DFT results

When ZrTiCoSi₂ in I4̄m2 is calculated with DFT (PBE), the average DOS within approximately ±0.4 eV of the Fermi level is 0.823 states/eV per atom, the spin polarization near the Fermi level is 23.81 % and the largest local magnetic moment (spin contribution) is 0.688 Bohr magnetons.
We ran HSE06+D3(BJ)-ATM on Sn at the Ge position (SnGe) in In₂GeSiO₇ in Cm (substitution level 1/4) and found that its calculated largest spacing between adjacent energy levels near the Fermi level is 4.106 eV and its calculated gap between the highest occupied and lowest unoccupied levels is 4.106 eV.